Computed values

| crystal | space group | system | functional | remark | result |
|---|---|---|---|---|---|
| Co2Ga5Hf (100) | I4/mmm | 5.9 Å film | r²SCAN | doubtful | spin polarization P close to the Fermi level -6.67 % |
| Au3CaZn3 (0001) | P6_3/m | 6.3 Å film | HSE | - | WF 3.45 eV |